| crystal | space group | system | method | remark | result |
|---|---|---|---|---|---|
| purple plague (AuAl<sub>2</sub>) | - | ε<sub>biax</sub> = -1.2% in the (001) plane | MN12-SX | - | density of states within about 0.2 eV of the Fermi level 0.270 states/eV per atom; mean Fermi velocity 11.95 10⁵ m/s |
| Ti-Pt-Pd-Zn compound TiPtPdZn | I-4m2 | - | r2SCAN-L | - | density of states within about 0.2 eV of the Fermi level 0.611 states/eV per atom; mean Fermi velocity 1.676 10⁵ m/s |
| ZrAuZn4 | P6/mmm | +0.8% biaxial strain in the (11-20) plane | DFT (r2SCAN) | - | density of states within about 0.2 eV of the Fermi level 0.387 states/eV per atom; energy relative to the unstrained cell 1.422 meV/atom; mean in-plane stress, positive in tension 1.680 GPa |
| MoNi2 | C2/c | - | DFT-PBEsol | - | density of states within about 0.2 eV of the Fermi level 0.812 states/eV per atom; shear modulus (Hill average) 85.90 GPa; Young's modulus (Hill average) 231.9 GPa; Drude plasma energy (mean over directions) 3.894 eV; resistivity times mean free path, ρλ (mean over directions) 10.72 10⁻¹⁶ Ω m²; Poisson's ratio (Hill average) 0.350 |
| ZnAlBiS (zinc aluminum bismuth sulfide) | R3m | - | DFT-PBEsol | - | density of states within about 0.2 eV of the Fermi level 0.100 states/eV per atom; shear modulus (Hill average) 20.83 GPa; Young's modulus (Hill average) 54.84 GPa; elastic constant C11 76.03 GPa; elastic constant C12 37.29 GPa; elastic constant C13 30.28 GPa |
| NbTaGe<sub>3</sub>As | Cm | - | SOGGA | - | density of states within about 0.2 eV of the Fermi level 0.515 states/eV per atom |
| SrIn5 | P6/mmm | - | mBEEF | - | density of states within about 0.2 eV of the Fermi level 0.462 states/eV per atom |
| L10 RhV | - | - | WC | - | density of states within about 0.2 eV of the Fermi level 1.076 states/eV per atom; mean Fermi velocity 4.460 10⁵ m/s |
| Sr-Al-Ga compound SrAlGa<sub>4</sub> | P6/mmm | using the SrMgGa<sub>4</sub> cell parameters | DFT (r2SCAN) | - | density of states within about 0.2 eV of the Fermi level 0.320 states/eV per atom; Drude plasma energy (mean over directions) 6.576 eV; Drude plasma energy (in the basal plane) 7.510 eV; Drude plasma energy (along c) 4.112 eV; resistivity times mean free path, ρλ (mean over directions) 12.75 10⁻¹⁶ Ω m²; resistivity times mean free path, ρλ (in the basal plane) 10.17 10⁻¹⁶ Ω m² |
| Nb<sub>4</sub>GeC<sub>2</sub>Sb | P-6m2 | - | WC | - | density of states within about 0.2 eV of the Fermi level 0.531 states/eV per atom |
| Zr<sub>6</sub>GaSi (zirconium gallium silicide) | Pm-3 | using the Nb<sub>6</sub>GaSi cell parameters | HISS | - | density of states within about 0.2 eV of the Fermi level 0.907 states/eV per atom |
| Sc-Pt-Ni compound ScPt<sub>2</sub>Ni | P4/mmm | - | r2SCAN+SOC | - | density of states within about 0.2 eV of the Fermi level 0.523 states/eV per atom; largest spin moment on one atom 0.559 μB; largest orbital moment on one atom, in size 0.025 μB |
| ordered Ta<sub>0.5</sub>Nb<sub>0.5</sub>P | Pmm2 | +1.5% equibiaxial strain in (010), other strain components zero | optPBE-vdW | - | density of states within about 0.2 eV of the Fermi level 0.123 states/eV per atom; energy relative to the unstrained cell 9.005 meV/atom; mean in-plane stress, positive in tension 5.951 GPa |
| Sr4ZnIn | P4/mmm | -1.2% uniaxial strain along [001] | mBEEF | - | density of states within about 0.2 eV of the Fermi level 0.775 states/eV per atom |
| ordered V<sub>3</sub>W<sub>0.5</sub>Mo<sub>0.5</sub> | P4/mmm | - | DFT (r2SCAN) | - | density of states within about 0.2 eV of the Fermi level 1.389 states/eV per atom |
| Sr<sub>2</sub>Ga<sub>3</sub>Al<sub>4</sub>Si (strontium gallium aluminum silicide) | P-4m2 | - | hybrid DFT (HSE06) | - | density of states within about 0.2 eV of the Fermi level 0.179 states/eV per atom |
| WAlS<sub>4</sub> (tungsten aluminum sulfide) | Cmmm | strained +1.8% in shear between [100] and [001] | DFT-PBEsol | - | density of states within about 0.2 eV of the Fermi level 0.594 states/eV per atom; energy relative to the unstrained cell 1.277 meV/atom; shear stress 1.211 GPa |
| In<sub>4</sub>N<sub>2</sub>PAs | P3m1 | - | hybrid DFT (HSE06) | - | density of states within about 0.2 eV of the Fermi level 0.065 states/eV per atom |
| Fe7Al2 | P-3m1 | +2.4% biaxial strain in the (0001) plane | DFT-PBEsol | - | density of states within about 0.2 eV of the Fermi level 0.811 states/eV per atom; spin polarisation near the Fermi level -18.21 %; largest spin moment on one atom 2.405 μB; energy relative to the unstrained cell 14.61 meV/atom; mean in-plane stress, positive in tension 8.557 GPa |
| CaPtN (calcium platinum nitride) | P4<sub>2</sub>/mmc | - | hybrid DFT (HSE06) | - | density of states within about 0.2 eV of the Fermi level 0.247 states/eV per atom; shear modulus (Hill average) 48.13 GPa; Young's modulus (Hill average) 126.5 GPa; elastic constant C11 326.3 GPa; elastic constant C12 111.3 GPa; elastic constant C13 45.17 GPa |
| Hf-W compound Hf<sub>3</sub>W<sub>2</sub> | R-3m | - | DFT-PBEsol | - | density of states within about 0.2 eV of the Fermi level 0.884 states/eV per atom; shear modulus (Hill average) 75.57 GPa; Young's modulus (Hill average) 195.8 GPa; elastic constant C11 278.3 GPa; elastic constant C12 129.9 GPa; elastic constant C13 85.71 GPa |
| Mg-Zr compound MgZr<sub>3</sub> | I4/mmm | ε<sub>biax</sub> = +1.5% in the (001) plane | DFT (r2SCAN) | doubtful: the average over energy may be far from the value at the Fermi level itself, and can even change the other way | density of states within about 0.2 eV of the Fermi level 0.796 states/eV per atom |
| Rh-Cu-Ti compound Rh<sub>2</sub>CuTi<sub>3</sub> | Cmmm | using the Rh<sub>2</sub>CuAl<sub>3</sub> cell parameters | hybrid DFT (HSE06) | - | density of states within about 0.2 eV of the Fermi level 0.453 states/eV per atom |
| orthorhombic tungsten phosphide | - | ε<sub>biax</sub> = +1.5% in the (001) plane | WC | - | density of states within about 0.2 eV of the Fermi level 0.431 states/eV per atom |